Calculated properties

Within r2SCAN, orthorhombic Ac2Se3 (space group Pnma) is found to have an enthalpy of formation of -2.4 eV per atom.
tetragonal FeCr12Si26 (space group I4/m) was studied in r2SCAN, where its enthalpy of formation equals -0.2 eV per atom.
Within r2SCAN, trigonal In3Hg3Ag10 (space group P-3m1) is found to have an enthalpy of formation of 0.0 eV per atom.
Within r²SCAN+rVV10, monoclinic LaI2Cl (space group P2_1/m) is found to have an enthalpy of formation of -2.1 eV per atom.
orthorhombic magnesium silicon diphosphide (space group Pmc2_1) was studied in r2SCAN, where its enthalpy of formation equals -0.5 eV per atom.
Within r2SCAN, rhombohedral SnBa2B6S12 (space group R-3) is found to have an enthalpy of formation of -0.9 eV per atom.
Within r2SCAN, tetragonal Bi2Ta4Ti2HfNa (space group P4/mmm) is found to have an enthalpy of formation of -0.1 eV per atom.
hexagonal Pt10Rh23Ta7 (space group P-6m2) was studied in PBEsol, where its enthalpy of formation equals -0.4 eV per atom.